{"formula": "Li2CaMgBi2", "sg": "P-4m2", "xc": "DFT-HSE06", "calculated band-gap energy [eV]": 1.29}
{"formula": "NiPO4", "sg": "C2/c", "xc": "r²SCAN+rVV10", "ΔEf [eV atom⁻¹]": -1.81}